First-principles data

compound; space group; system; method; remark; result
D019 ZrNi3; P63/mmc; compare: elements; RPBE; -; Eg (RPBE) 0.00 eV
I-42d CuGaS2(110) on F-43m ZnS(110); -; -; r²SCAN+rVV10; -; "work of separation (WoS) 1.31 J m⁻²; d_min (film–substrate) 2.28 Å; interface dipole potential 0.164 eV"
film of Mo3Si (100) on CaO (100); -; -; r²SCAN+rVV10; this method failed a lab check: work of separation; work of separation (WoS) 1.65 J m⁻²
TiN (100)/BaF2 (110) interface; -; -; r²SCAN+rVV10 with HSE06 band edges; this method failed a lab check: a barrier's change between two metals on one substrate; "n-type Schottky barrier 1.59 eV; p-type Schottky barrier 7.25 eV"
Pm-3m HfRu(110) on Pnma MoO3(100); -; -; r²SCAN+rVV10; this method failed a lab check: work of separation; work of separation (WoS) 2.96 J m⁻²
AgCl (100)/SrZnF4 (001) heterostructure; -; -; r²SCAN+rVV10 with HSE06 band edges; -; "VBM of AgCl relative to SrZnF4 3.60 eV; CBM of AgCl relative to SrZnF4 -1.70 eV"
SnO2 (101)/HfSiO4 (110) heterostructure; -; -; r²SCAN+rVV10 with HSE06 band edges; -; "VBM of SnO2 relative to HfSiO4 0.313 eV; CBM of SnO2 relative to HfSiO4 -4.12 eV"
YZr4N2; R-3m; -; DFT-r2SCAN; -; "crystallographic density Dx 6.39 g/cm³; energy above the convex hull of competing phases 87 meV/atom; crystal binding energy relative to isolated atoms 6.30 eV/atom; total DOS at the Fermi energy 0.69 per eV per atom"
Sc6Zn2N; R-3; -; DFT-r2SCAN; -; "crystallographic density Dx 4.05 g/cm³; energy above the convex hull of competing phases 48 meV/atom; crystal binding energy relative to isolated atoms 4.21 eV/atom; total DOS at the Fermi energy 0.74 per eV per atom"
film of AlAs (110) on Rb2Se (110), fit 3; -; -; r²SCAN+rVV10; -; "work of separation (WoS) 0.572 J m⁻²; d_min (film–substrate) 2.37 Å; interface dipole potential 2.51 eV"
film of RuAl (110) on SnSe (100) (Pnma); -; -; r²SCAN+rVV10; this method failed a lab check: work of separation; work of separation (WoS) 1.46 J m⁻²
MgO (100)/Rb2PtS2 (011) heterostructure; -; -; r²SCAN+rVV10 with HSE06 band edges; -; "VBM of MgO relative to Rb2PtS2 -2.21 eV; CBM of MgO relative to Rb2PtS2 2.07 eV"